formula & symmetry & case & functional & result \\
\hline
PH₂Cl & Cmc2₁, no. 36 & - & r²SCAN+D4 & cell volume per atom 17.6 Å³ per atom \\
YBi2O4Br & P4/mmm & - & r²SCAN+rVV10 & mass per unit volume 7.90 g/cm3; signed distance to the hull of all other phases (positive above) -83 meV atom⁻¹; atomisation energy per atom 5.02 eV per atom \\
KNH2 & P21/m & - & r²SCAN+rVV10 & total magnetic moment per atom 0.00 Bohr magnetons per atom \\
Mn₂KF₆ & Fm3̄m, no. 225 & - & DFT-PBE & total magnetic moment per atom 1.00 Bohr magnetons per atom \\
Cu₂SiSe₃ & Cc, no. 9 & - & DFT-HSE06 & theoretical band gap 1.48 eV \\
Mn3NiN & P4/nmm & - & r²SCAN+rVV10 & total magnetic moment per atom 0.00 Bohr magnetons per atom \\
NdCuSe2 & P21/c & - & DFT-r2SCAN & mass per unit volume 6.75 g/cm3; signed distance to the hull of all other phases (positive above) -12 meV atom⁻¹ \\
Mn2O(PO4) & I41/amd & - & DFT-PBE & E_f -1.84 eV per atom \\
Ni₅Na₃O₁₀Br₂ & P1, no. 1 & - & r²SCAN+rVV10 & E_f -1.21 eV per atom \\
V3Pt & P4/mmm & no spin & DFT-r2SCAN & E_f -0.33 eV per atom \\
NiMg₂O₃ & Immm, no. 71 & - & r²SCAN+U & total magnetic moment per atom 0.00 Bohr magnetons per atom \\
Bi₂Pr & Cmce, no. 64 & - & DFT-r2SCAN & E_f -0.79 eV per atom \\